Task: estimate the PET-MAD-S 1.6 (machine-learned potential) result for Ta3NbPd8 (space group C2/m).
Answer: transverse sound velocity v_t of the polycrystalline aggregate 2.349 km/s and θ_D^el 314.4 K

Task: estimate the DFT-PBEsol result for Cu4InAu3Sn4 (space group I-42m).
Answer: transverse sound velocity v_t of the polycrystalline aggregate 1.497 km/s and θ_D^el 188.3 K

Q: What does DFT-PBEsol give for YNiB2 (space group Amm2)?
A: The transverse sound velocity v_t of the polycrystalline aggregate is 3.456 km/s and the θ_D^el is 485.3 K.

Task: estimate the DFT (r2SCAN) result for FeBi2 (space group I4/mcm).
Answer: transverse sound velocity v_t of the polycrystalline aggregate 1.433 km/s and θ_D^el 167.3 K

Task: estimate the DFT-PBEsol result for CaIrMnSi2 (space group I-4m2).
Answer: transverse sound velocity v_t of the polycrystalline aggregate 3.255 km/s and θ_D^el 426.9 K

Q: What does hybrid DFT (HSE06) give for Sn3Si5 (space group I-42m)?
A: The transverse sound velocity v_t of the polycrystalline aggregate is 3.423 km/s and the θ_D^el is 385.4 K.

Task: estimate the DFT-PBEsol result for Li2BaGeSe2S2 (space group Fmm2).
Answer: transverse sound velocity v_t of the polycrystalline aggregate 2.236 km/s and θ_D^el 259.7 K

Task: estimate the DFT-PBEsol result for Ga5PAs3Sb (space group Imm2).
Answer: transverse sound velocity v_t of the polycrystalline aggregate 2.823 km/s and θ_D^el 326.9 K